Simulation summary

Task: estimate the HISS result for extra H atom at an interstitial site near the amorphous SiO$_{2}$/amorphous InGaZnO$_{4}$ interface (6.0 Å into the amorphous InGaZnO4 from interface 2, bonded to 1 O at charge +1, bonded to 1 In + 1 Zn at charge -1) (remark: one site in one model; shallow levels aren't counted).
Answer: lowest-formation-energy charge state across the whole amorphous InGaZnO$_{4}$ band gap 1 e

Q: What does DFT-HSE06 give for complex of one oxygen vacancy and 2 fluorine atoms near the a-Al$_{2}$O$_{3}$/a-InGaZnO$_{4}$ interface (2.4 Å into the amorphous InGaZnO4 from interface 1) (remark: one site in one model; shallow levels aren't counted)?
A: The lowest-formation-energy charge state across the whole amorphous InGaZnO$_{4}$ band gap is 0.00 e.